DFT results

Co native oxide surface model: wurtzite CoO(0001), 5.7 OH/nm², all bridging, MoO2Cl2 adsorbed on a full inhibitor layer of acetic acid (bound by AcOH + OH* → C2H3O2* + H2O; 5.7 per nm²), less one molecule per cell,, 1.40 nm² of surface per supercell; r2SCAN+rVV10 (remark: not checked against measurements; includes a rearrangement of the surface); non-dissociative adsorption energy (negative if bound) -1.85 eV
amorphous SiO₂ with 4.1 OH per 100 Å² of surface, reaction OH* + Hhfac → hfac* + H2O (Hhfac = hexafluoroacetylacetone (enol)), 1.45 nm² of surface per supercell; optB88-vdW//r2SCAN+rVV10 (remark: r2SCAN+rVV10 missed its lab check on barriers; one patch of a glass that a learned potential made; the slab has a lower form); activation energy E_a referenced to the adsorbed state 1.20 eV; transition-state level, with the zero of energy at the separated reactants 0.13 eV
alpha-Al₂O₃, hydrogen interstitial paired with a silicon-for-aluminum substitution (Hᵢ–Si_{Al}), ground-state configuration in each charge state; r²SCAN (remark: the pair may not be bound; not checked against measurements); (2+/0) thermodynamic transition level above the valence band edge 4.18 eV; pressure dependence of the (+2/0) level above E_V, d(E_T − E_V)/dP 15 meV/GPa; pressure coefficient of the energy separation from the (+2/0) level up to the CBM 34 meV/GPa
amorphous In-Ga-Zn oxide (In:Ga:Zn = 1:3:6), O atom (bonded to 1 In and 3 Zn; 1.89 Å from the defect) at an O vacancy holding one H (charge -1; as H on metal; the missing O was bonded to 1 In and 2 Zn; nearest metals Zn at 1.8 Å, In at 2.1 Å, Zn at 2.8 Å, Zn at 2.8 Å and Zn at 3.0 Å); r²SCAN (remark: not checked against measurements; a learned potential made the glass; it may ionize in a larger cell; metals trap two of the electrons, and in HSE06 such forms are almost never as stable as charge +1; without the cell's charged background, about 0.2 eV higher per unit of positive charge; with the core hole its sign may differ); initial-state ΔBE(O 1s) vs. the O mean in the defect-free film -0.21 eV; initial-state chemical shift of the O 1s XPS binding energy from the same atom's defect-free value -0.51 eV
surface reaction N₂H₄(ads) + F(ads) → NH₂NH(ads) + HF(ads) on Mo(110) bearing 7.1 preadsorbed F per nm², slab area 1.12 × 10⁻¹⁴ cm² per cell; r2SCAN+rVV10//rev-vdW-DF2 (remark: not checked against measurements; the layer rearranges into a higher form than its reference, and a lower one may exist; an adsorbed state may be short-lived); reaction energy E_rxn, non-interacting separate adsorbates 0.52 eV
scandium-doped wurtzite GaN (16.7% of cation sites) with dopants filling consecutive basal planes in turn, zero stress, Ga₄₀Sc₈N₄₈ supercell, homogeneous polarization switching via the layered hexagonal phase; GGA-PBEsol (remark: not checked against measurements); activation barrier for ferroelectric switching 340.9 meV per formula unit; energy of the switched state relative to the initial state, with the dopant sites unchanged 0.1 meV per formula unit
N on O's site in amorphous In-Zn oxide (In:Zn = 2:1), at an O site originally bonded to Zn at 2.09 Å, In at 2.15 Å, In at 2.17 Å, In at 2.21 Å; HSE06 (relaxed in HSE06) (remark: a learned potential made the glass; not checked against measurements, and a related check on crystals missed; one site in one model; the glass itself moved as HSE06 relaxed it); (+/0) thermodynamic transition level below the conduction band edge 0.07 eV; (0/-) thermodynamic transition level below the conduction band edge 0.39 eV; (+/-) thermodynamic transition level above the valence band edge 1.71 eV; (+/0) thermodynamic transition level above the valence band edge 1.87 eV; (0/-) thermodynamic transition level above the valence band edge 1.56 eV
vacancy-compensated Ca-doped Pca2₁ ZrO₂, Ca on 3.12% of cation sites and vacancies on 1.56% of O sites, (001)-oriented film, ε = +1% (biaxial), one Zr₃₁CaO₆₃ special quasirandom structure, monodomain, x1 along the long cell axis, x3 along P referenced to fluorite; r2SCAN+rVV10 (remark: not checked against measurements); e33 -1.79 C/m²; e31 -1.93 C/m²; e32 -1.94 C/m²; e15 -0.34 C/m²; e24 0.62 C/m²